| compound | space group | case | functional | result |
|---|---|---|---|---|
| PbFeMoO₅ | P-1 | - | r2SCAN | magnetic moment 0.50 μ_B/atom |
| TaVO₅ | P2₁/m | strained +2.25% in shear between [010] and [001] | PBE | mean nearest-neighbor separation 1.795 angstrom; d_min(O–first shell) 1.604 angstrom; largest O–ligand distance in the first coordination shell 2.016 angstrom |